DFT results

Q: What does DFT-PBE give for a substitutional fluorine impurity at the oxygen site (next to 1 Nb) in Ba₂FeNbO₆ (barium iron niobium oxide) (space group P4/mmm) (8.33% F-doped)?
A: The density of states within about 0.4 eV of the Fermi level is 0.225 states/eV per atom, the spin polarisation near the Fermi level is -56.68 %, the net spin moment of the cell is 7.989 μB and the largest spin moment on one atom is 3.484 μB.

Q: What does optB86b-vdW give for a neutral Zr vacancy in epsilon-ZrH2 (space group I4/mmm) (24-atom cell)?
A: The density of states within about 0.4 eV of the Fermi level is 0.256 states/eV per atom.

Q: What does optB88-vdW give for InAu₂Bi intermetallic (space group P-6m2)?
A: The density of states within about 0.4 eV of the Fermi level is 0.398 states/eV per atom, the shear modulus (Hill average) is 15.14 GPa, the Young's modulus (Hill average) is 42.40 GPa, the elastic constant C11 is 84.20 GPa, the elastic constant C12 is 66.98 GPa and the elastic constant C13 is 55.54 GPa.

Q: What does PBE+D3 give for a substitutional cadmium impurity at the sodium site in Na₂BaNBr (space group P4/mmm) (25% Cd-doped)?
A: The density of states within about 0.4 eV of the Fermi level is 0.193 states/eV per atom.

Task: estimate the DFT-r2SCAN result for Li₂Sn₅ intermetallic (space group P4/mbm).
Answer: density of states within about 0.4 eV of the Fermi level 0.305 states/eV per atom

Task: estimate the DFT (LDA) result for HfZr₃Si₃Ge (space group Pm).
Answer: density of states within about 0.4 eV of the Fermi level 0.316 states/eV per atom

Q: What does DFT-PBE give for WTe2 (space group Pmn21)?
A: The density of states within about 0.4 eV of the Fermi level is 0.292 states/eV per atom.

Q: What does DFT-PBE give for a neutral nitrogen vacancy defect (site 3 of 3) in Nb₄CN₃ (space group Cm) (simulation box of 24 atoms)?
A: The density of states within about 0.4 eV of the Fermi level is 0.354 states/eV per atom.